First-principles data

At the r2SCAN+D4 level, Cl₆HNSi₂ (Cm) shows a magnetization M of 0.0 μB per atom.
At the r2SCAN level, BCMn₃ (Cmcm) shows an atomic volume of 10 A^3/atom.
At the r2SCAN level, As₂Li₂Si (C2/c) shows an atomic volume of 20 A^3/atom.
According to PBE, the lutetium ruthenium boride LuRuB₂ (Pnma) has a crystallographic density D_x of 10.30 g cm⁻³, a formation energy with respect to competing phases of -15 meV per atom, a cohesive energy of 6.50 eV/atom and a N(E_F) of 0.64 per eV per atom.